DFT results

PET-OMAD-S (machine-learned potential) predicts that InAuS3 (space group C2/c) (-2.4% biaxial strain in the (100) plane) has a V/N of 20.7 Å³ per atom.
PET-MAD-S 1.6+D3(BJ) (machine-learned potential) gives GeO4Ti (space group #14) (-4.5% strain along the [100] axis, no transverse cell relaxation) a strain energy of 25.39 meV atom⁻¹ and a stress along the uniaxial loading direction (positive for tension) of -18.76 GPa.